First-principles data

Task: estimate the rVV10 result for a sheet of BiTe2 (C2/m) (3 layers) (remark: doubtful).
Answer: average electron effective mass 0.41 m_e

Task: estimate the r2SCAN meta-GGA result for a platinum atom occupying a cobalt lattice site (PtCo) (12-fold site) in Co9Si2Y (No. 141) (1 in 18).
Answer: density of states N(E) averaged over approximately EF ± 0.4 eV 0.933 states/eV per atom, spin polarisation of the electronic states near the Fermi level -55.49 %, net spin magnetic moment per cell 21.29 Bohr magnetons and largest atomic spin magnetic moment 1.409 Bohr magnetons

Q: What does rVV10 give for a phosphorus atom occupying a sulfur lattice site (PS) (next to 2 Mo and 1 Zr) in MoS8WZr2 (No. 25) (1 in 16)?
A: The substitution energy E_sub is 1.62 eV.

Task: estimate the r2SCAN meta-GGA result for CdS3SeZn3 (No. 8).
Answer: average electron effective mass 0.17 m_e

Q: What does DD-RSH-CAM give for Sc substituting for La (8-fold site) in La2SiO5 (P21/c) (1 in 8)?
A: The computed maximum bandgap in the neighbourhood of the Fermi energy is 7.755 eV and the computed gap between the highest occupied and lowest unoccupied levels is 7.755 eV.
In experiments on La2SiO5 (P21/c), the optical gap is 4.94 eV (undoped, indirect-allowed Tauc plot, diffuse reflectance).

Q: What does HSE06 hybrid DFT give for an indium atom occupying a silicon lattice site (InSi) in Sc3Si2Zn4 (No. 157) (1 in 6)?
A: The substitution energy E_sub is 0.96 eV.

Q: What does TPSS give for a neutral vanadium vacancy (Vac_V) (next to 6 O) in F4MgO4V3 (No. 6) (24-atom cell, from the pure elements) (remark: doubtful: it includes the strain energy of another functional's geometry)?
A: The formation energy E_f is 3.65 eV.

Task: estimate the rVV10 result for RhRu5Ta2 (No. 38).
Answer: density of states N(E) averaged over approximately EF ± 0.4 eV 1.134 states/eV per atom and formation energy referenced to the P63/mmc phases of TaRh3 and TaRu3 -1.835 meV atom⁻¹

Q: What does r2SCAN meta-GGA give for a (10-10) film of ScZr2Zn6 (about 13 Å thick ({11-20} on the underlying hexagonal axes), with Li for the outermost Zn)?
A: The density of states N(E) averaged over approximately EF ± 0.2 eV is 0.938 states/eV per atom.

Q: What does r2SCAN meta-GGA give for Sc6Sn2N (Fm-3m)?
A: The lattice parameter a is 8.986 Å, the theoretical density is 4.771 g/cm³, the mean NN distance is 2.419 Å and the average distance between Sn and its 12 nearest neighbours is 3.177 Å.

Q: What does r2SCAN meta-GGA give for the (101) surface of indium monobismuthide (No. 129) (10.4 Å film) (remark: doubtful)?
A: The density of states N(E) averaged over approximately EF ± 0.2 eV is 0.231 states/eV per atom.

Q: What does HSE06 hybrid DFT give for a selenium atom occupying a phosphorus lattice site (SeP) (site 3 of 3) in AsGa6P5 (No. 115) (1 in 20) (remark: doubtful: it includes the strain energy of another functional's geometry)?
A: The substitution energy E_sub is 1.02 eV.